Calculated properties

r²SCAN+rVV10 run on unsupported 6-cation-layer (001) slab cleaved from ferroelectric o-Hf₀.₅Zr₀.₅O₂ (Pca21), polar axis c, Hf and Zr in alternate planes, with 2 × (F⁻ added on the positive face and O replaced by F on the negative face) per 26 Å² cell, faces named by its polarization as cut (remark: not checked against measurements; the film left that phase as it relaxed, and what it became depends on the search) finished: ⟨M–F⟩ bond length of 2-coordinated F at the positive polar (P⁺) termination = 2.14 Å, mean Bader partial charge on fluorine atoms bridging 2 cations at the face toward which the polarization points = -0.75 e, ⟨M–O⟩ bond length of 2-coordinated O at the positive polar (P⁺) termination = 1.96 Å, mean Bader partial charge on oxygen atoms bridging 2 cations at the face toward which the polarization points = -1.23 e, ⟨M–O⟩ bond length of 3-coordinated O at the positive polar (P⁺) termination = 2.10 Å, mean Bader partial charge on oxygen atoms bridging 3 cations at the face toward which the polarization points = -1.31 e
r²SCAN+rVV10 run on unsupported 8-cation-layer (011) slab cleaved from ferroelectric o-ZrO₂ (Pca21), P along c, 2 F⁻ adsorbed on the P+ surface and 2 F substituting for O on the P− surface per 38 Å² (remark: not checked against measurements; it may have no barrier to the lower form; only metastable) finished: mean d(M–F_2c) at the P⁻ surface = 2.21 Å, average partial charge (Bader) of F with cation coordination number 2 at the negative polar surface = -0.79 e, mean d(M–F_3c) at the P⁻ surface = 2.34 Å, average partial charge (Bader) of F with cation coordination number 3 at the negative polar surface = -0.82 e, mean d(M–O_2c) at the P⁻ surface = 2.00 Å, average partial charge (Bader) of O with cation coordination number 2 at the negative polar surface = -1.25 e
r²SCAN+rVV10 run on unsupported 8-cation-layer (101) slab cleaved from ferroelectric o-HfO₂ (Pca21), c-axis polarization, per 36 Å² cell: 1 extra F⁻ on the positive side, 1 extra H⁺ on the negative side (remark: not checked against measurements) finished: ⟨M–F⟩ bond length of 2-coordinated F at the positive polar (P⁺) termination = 2.22 Å, mean Bader partial charge on fluorine atoms bridging 2 cations at the face toward which the polarization points = -0.77 e, ⟨M–O⟩ bond length of 2-coordinated O at the positive polar (P⁺) termination = 2.02 Å, mean Bader partial charge on oxygen atoms bridging 2 cations at the face toward which the polarization points = -1.27 e, ⟨M–O⟩ bond length of 3-coordinated O at the positive polar (P⁺) termination = 2.15 Å, mean Bader partial charge on oxygen atoms bridging 3 cations at the face toward which the polarization points = -1.31 e